Computed values

crystal & symmetry & system & method & remark & result \\
\hline
RuCo$_2$NiSi$_8$ & Cmmm, no. 65 & at 5 GPa & DFT (PBE) & - & electronic density of states near the Fermi level (within about 0.4 eV) 0.317 states/eV per atom \\
Sn$_2$SeTe$_3$ & P-6m2, no. 187 & on the lattice of Mo2SeTe3 & DFT-LDA & - & electronic density of states near the Fermi level (within about 0.4 eV) 0.632 states/eV per atom \\
WMoO$_4$ & P-42$_1$m, no. 113 & - & r2SCAN+rVV10 & - & electronic density of states near the Fermi level (within about 0.4 eV) 0.256 states/eV per atom \\
CrTi$_6$C$_4$Al & P-6m2, no. 187 & -0.5% biaxial strain in the (0001) plane & DFT (PBE) & - & electronic density of states near the Fermi level (within about 0.4 eV) 0.443 states/eV per atom; electron spin polarization in an energy window around E$_F$ 6.47 %; largest local spin magnetic moment μ$_{spin}$ 2.511 μ_B; energy relative to the unstrained structure 0.839 meV/atom; mean in-plane normal stress in the tension-positive convention -1.952 GPa \\
Sn$_5$Si$_3$C$_4$ & Pm, no. 6 & - & DFT-LDA & - & electronic density of states near the Fermi level (within about 0.4 eV) 0.116 states/eV per atom \\
MoTe$_2$ & P2$_1$/m, no. 11 & -0.5% uniaxial strain along [010] & rev-vdW-DF2 & - & electronic density of states near the Fermi level (within about 0.4 eV) 0.381 states/eV per atom; energy relative to the unstrained structure 0.184 meV/atom; σ (uniaxial, tension positive) -0.359 GPa \\
W4Mo3N7 & P3m1 & - & r2SCAN meta-GGA & - & electronic density of states near the Fermi level (within about 0.4 eV) 0.532 states/eV per atom; total energy minus that of the P-6m2 configuration in which 21% of pairs are unlike 6.798 meV/atom \\
Cd3SnTe4 & Imma & - & r2SCAN meta-GGA & - & electronic density of states near the Fermi level (within about 0.4 eV) 0.187 states/eV per atom \\
V2W5N7 & Amm2 & +3% shear strain between [010] and [001] & DFT (PBE) & - & electronic density of states near the Fermi level (within about 0.4 eV) 0.504 states/eV per atom; energy relative to the unstrained structure 6.475 meV/atom; shear stress σ$_s$ 6.969 GPa \\
NbC & P63mc & at 10 GPa & DFT (PBE) & - & electronic density of states near the Fermi level (within about 0.4 eV) 0.501 states/eV per atom; enthalpy relative to the zinc-blende phase -121.7 meV/atom \\
CoPt$_3$Si$_8$ & Cmmm, no. 65 & on the lattice of CoNi3Si8 & r2SCAN meta-GGA & - & electronic density of states near the Fermi level (within about 0.4 eV) 0.106 states/eV per atom \\
HfTi4Se10 & P-3m1 & -3.6% biaxial strain in the (0001) plane, other dimensions held & DFT-LDA & - & electronic density of states near the Fermi level (within about 0.4 eV) 0.333 states/eV per atom \\
PdSe$_2$ & Pa-3, no. 205 & - & DFT (PBEsol) & - & electronic density of states near the Fermi level (within about 0.4 eV) 0.561 states/eV per atom \\
HfZr3Nb2N6 & P3m1 & +1% biaxial strain in the (0001) plane & DFT (PBEsol) & - & electronic density of states near the Fermi level (within about 0.4 eV) 0.375 states/eV per atom; mean in-plane normal stress in the tension-positive convention 4.589 GPa \\
Ag$_{12}$Sn$_3$Sb & Pmm2, no. 25 & +1.5% uniaxial strain along [100] & PW91 & - & electronic density of states near the Fermi level (within about 0.4 eV) 0.258 states/eV per atom \\
TaSi2CGe2 & P3m1 & - & rSCAN & - & electronic density of states near the Fermi level (within about 0.4 eV) 0.342 states/eV per atom \\
Ru$_5$Ni$_3$Ge$_4$ & Pmm2, no. 25 & on the lattice of Co5Ni3Ge4 & vdW-DF & - & electronic density of states near the Fermi level (within about 0.4 eV) 0.782 states/eV per atom \\
PdCu$_7$In$_4$ & P-3m1, no. 164 & +0.5% uniaxial strain along [11-20] & WC & - & electronic density of states near the Fermi level (within about 0.4 eV) 0.229 states/eV per atom \\
GaB5N5P & P3m1 & - & r2SCAN+rVV10 & - & electronic density of states near the Fermi level (within about 0.4 eV) 0.130 states/eV per atom \\
Ti$_2$Sn$_2$S$_5$Te$_3$ & Pm, no. 6 & - & DFT-LDA & - & electronic density of states near the Fermi level (within about 0.4 eV) 0.373 states/eV per atom \\
Ni$_4$Cu$_3$Sn$_7$ & P3m1, no. 156 & - & DFT (PBEsol) & - & electronic density of states near the Fermi level (within about 0.4 eV) 0.748 states/eV per atom; electron spin polarization in an energy window around E$_F$ -5.65 %; largest local spin magnetic moment μ$_{spin}$ 0.118 μ_B \\
ZrNbN$_2$ & R-3m, no. 166 & - & DFT (PBE) & - & electronic density of states near the Fermi level (within about 0.4 eV) 0.397 states/eV per atom; relative energy vs. P3m1 ordering -10.69 meV/atom \\
MgNiFe4O8 & R3m & +3.38% shear strain between [11-20] and [0001] & WC & - & electronic density of states near the Fermi level (within about 0.4 eV) 0.413 states/eV per atom; electron spin polarization in an energy window around E$_F$ -14.52 %; largest local spin magnetic moment μ$_{spin}$ 3.832 μ_B \\
FeSb & P6$_3$/mmc, no. 194 & - & DFT (PBEsol) & doubtful & electronic density of states near the Fermi level (within about 0.4 eV) 1.292 states/eV per atom \\